Calculated properties

| Formula | Symmetry | Case | Method | Result |
|---|---|---|---|---|
| trigonal Ru4Rh | P-3m1, no. 164 | Au replacing Ru (site 4 of 4), 12.5% Au | r²SCAN | electronic density of states near the Fermi level (within about 0.4 eV) 0.905 states/eV per atom |
| V2Pd8As | P-1 | Au substituting for Pd (next to 1 As), 1 in 24 | PBEsol | electronic density of states near the Fermi level (within about 0.4 eV) 0.782 states/eV per atom |
| Ta4Cr3C7 | R3 | Ti substituting for Ta (site 1 of 2), 1 in 8 | HSE03 | electronic density of states near the Fermi level (within about 0.4 eV) 0.148 states/eV per atom; spin polarisation near the Fermi level 0.28 %; net spin magnetic moment per cell 16.02 μ_B; maximum site-projected spin moment 2.540 μ_B |
| TiRuSi | Pnma | - | r2SCAN+rVV10 | electronic density of states near the Fermi level (within about 0.4 eV) 0.442 states/eV per atom |
| tetragonal AgBiSTe | P4/nmm, no. 129 | Sn replacing Bi, 1 in 8 | PBEsol | electronic density of states near the Fermi level (within about 0.4 eV) 0.363 states/eV per atom |
| La2Co3PtAs4 | P-4m2 | neutral As vacancy (site 3 of 3), 30-atom cell | PBEsol | electronic density of states near the Fermi level (within about 0.4 eV) 0.674 states/eV per atom; spin polarisation near the Fermi level -9.38 %; net spin magnetic moment per cell 3.361 μ_B; maximum site-projected spin moment 1.066 μ_B |
| Ca2PtPd3Al4 | P-4m2 | neutral C interstitial, 30-atom cell | r²SCAN | electronic density of states near the Fermi level (within about 0.4 eV) 0.417 states/eV per atom |
| trigonal TaSn2PtSe8 | P3m1, no. 156 | Ga replacing Sn (site 2 of 2), 25% Ga | HSE12s | electronic density of states near the Fermi level (within about 0.4 eV) 0.272 states/eV per atom |